1. amorphous oxide of In and Ga in the atomic ratio 1:1, O atom (bonded to 1 In and 2 Ga; 2.68 Å from the defect) at an O vacancy holding one H (charge -1; as H on metal; the missing O was bonded to 1 In and 3 Ga; nearest metals In at 1.5 Å, Ga at 1.7 Å, Ga at 2.1 Å, Ga at 2.7 Å and Ga at 3.0 Å): LAK on r2SCAN geometries (remark: such values missed their lab check; a learned potential made the glass; metals trap two of the electrons, and in HSE06 such forms are almost never as stable as charge +1; includes a lasting rearrangement of the glass) quadrupole coupling C_Q of ¹⁷O 4.62 MHz
2. zircon (O4SiZr), Ce replacing Zr (Ce_Zr): G0W0 from r2SCAN + r2SCAN relaxation energies (remark: less sure for a partly filled d or f shell; may be too deep; the host's gap may be too narrow; a doubtful quasiparticle; not converged with the cell's size; not checked against measurements) transition level above valence band (0/-1) 3.82 eV